First-principles data

* a-InGaZnO4 at a low density of 5.24 g/cm³, In atom (bonded to 6 O; 3.03 Å from the defect) at interstitial H (charge -1; as a hydroxyl; nearest metals Ga at 2.4 Å, Zn at 2.5 Å, Ga at 2.6 Å, Zn at 2.6 Å and Zn at 3.0 Å): LAK on r²SCAN geometries (remark: such values missed their lab check, which had only other elements; a learned potential made the glass; metals trap two of the electrons, and in HSE06 such forms are almost never as stable as charge +1; includes a lasting rearrangement of the glass; the sign means little, as η is near 1) ¹¹⁵In NQCC (C_Q) -107 MHz